Calculated properties

orthorhombic Sr4FeO5 (space group Immm) / r2SCAN+U / net spin moment: 0.00 μB per atom